[r2SCAN] MnCa2Se3 [No. 62]: distance to the next valence band of its spin = 0.00 eV
[r2SCAN+rVV10] C8H4FNO2 [No. 14]: volume = 10 Å³ per atom
[HSE06] beta-lithium sodium sulfate [No. 159]: theoretical least direct gap = 7.69 eV, theoretical band gap with spin-orbit coupling = 7.69 eV
[r2SCAN] Cs3KSe2O6 [No. 164]: mean Bader basin volume (Cs) = 36.7 Å³, mean Bader basin volume (K) = 19.1 Å³, mean Bader basin volume (Se) = 21.7 Å³, mean Bader basin volume (O) = 17.8 Å³